| formula | symmetry | case | theory | energy of formation [eV] |
|---|---|---|---|---|
| Ag1 Pt5 Zn4 | P4/mmm, No. 123 | neutral Ag-on-Pt antisite defect (Ag$_{\mathrm{Pt}}$) (site 3 of 3), 40 atoms per supercell, pure elements as reference | DFT (r2SCAN) | 0.35 |
| Hf1 S1 Se1 | - | neutral Hf vacancy (V$_{\mathrm{Hf}}$) (next to 2 S and 4 Se) in a sheet, 36 atoms per supercell, pure elements as reference | DFT (r2SCAN) | 7.25 |